GaIn₂AsSb₂ in P3m1 (at 1.5 GPa) was studied in GGA-PBE, where its lattice constant a equals 4.443 Å, its lattice constant c equals 10.89 Å, its density equals 5.508 g/cm³, its mean distance to the nearest neighbour equals 2.667 Å, its shortest distance from Ga to its first shell of neighbours equals 2.658 Å and its longest distance from Ga to its first shell of neighbours equals 2.700 Å.

Within GGA-PBE, Fe₆OsNd₂Ge₄ in R3̄m is found to have a volume of 18 Å³ per atom.

Within GGA-PBEsol, Mn2ZnS3 in C2/c (remark: not the ground state) is found to have a density of states within about 0.4 eV of the Fermi level of 0.505 states/eV per atom, a spin polarisation near the Fermi level of -20.91 %, a largest spin moment on one atom of 3.848 μB and an energy relative to the Immm order of -0.598 meV/atom.

Within MACE-MPA-0 (machine-learned potential), GeBiSbS4 in I-4m2 is found to have a formation energy of -0.2 eV per atom.

Within rigid-ion Morse (force field), Mg2Zn3O5 in Cm (+1.5% uniaxial strain along [100]) is found to have a volume of 12 Å³ per atom.

ordered InP₀.₈As₀.₂ in R3m was studied in GFN1-xTB (tight binding), where its shear modulus (Hill average) equals 22.18 GPa, its Young's modulus (Hill average) equals 59.69 GPa, its elastic constant C11 equals 98.90 GPa, its elastic constant C12 equals 50.28 GPa, its elastic constant C13 equals 44.28 GPa and its elastic constant C33 equals 105.0 GPa.

Within SCAN, SiGa in P63mc (remark: doubtful: it includes the strain energy of another functional's geometry) is found to have an energy relative to the I-4m2 structure of -29.66 meV/atom.

ZrSSe in P3m1 was studied in PBE+D3(BJ) (remark: without LO-TO splitting), where its highest zone-center phonon frequency equals 309 cm⁻¹.